Calculated properties

Crystal & Space group & Functional & Result \\
\hline
intermetallic La$_3$MgAg$_4$ & No. 123 & DFT (r2SCAN) & unscreened intraband plasma energy 3.42 eV; smallest principal value of unscreened ħω_p 3.23 eV; lowest plasmon energy ħω_pl 10.73 eV; plasmonic FOM (−Re ε/Im ε) at 633 nm 0.40; fraction of incident sunlight absorbed by an opaque specimen 38 %; fraction of daylight transmitted by a 10-nm-thick film 34 % \\
intermetallic Ca$_3$Pt$_2$Sn$_4$ & No. 12 & DFT (r2SCAN) & unscreened intraband plasma energy 3.13 eV; smallest principal value of unscreened ħω_p 2.80 eV; lowest plasmon energy ħω_pl 12.23 eV; fraction of incident sunlight absorbed by an opaque specimen 47 %; fraction of daylight transmitted by a 10-nm-thick film 32 %; hyperbolic bandwidth 0.00 eV \\
intermetallic Sc$_2$Fe$_3$Pt & No. 194 & DFT (r2SCAN) & unscreened intraband plasma energy 3.00 eV; lowest plasmon energy ħω_pl 12.29 eV; plasmonic FOM (−Re ε/Im ε) at 633 nm 0.33; fraction of incident sunlight absorbed by an opaque specimen 39 %; fraction of daylight transmitted by a 10-nm-thick film 27 %; hyperbolic bandwidth 0.00 eV \\
AgIn6Ga2 & C2/m & DFT (r2SCAN) & unscreened intraband plasma energy 7.12 eV; smallest principal value of unscreened ħω_p 5.67 eV; lowest plasmon energy ħω_pl 11.27 eV; plasmonic FOM (−Re ε/Im ε) at 633 nm 1.8; fraction of incident sunlight absorbed by an opaque specimen 14 %; fraction of daylight transmitted by a 10-nm-thick film 14 % \\